Computed values

According to HSE06, the (11-20) surface of La2AgSi3 (P-6m2) (8.4 Å film) has a work function of 3.62 eV.
At the r2SCAN level, a (100)-oriented surface of HfNi2Si2 (I4/mmm) (3.7 Å slab) shows a surface energy of 2.23 J/m².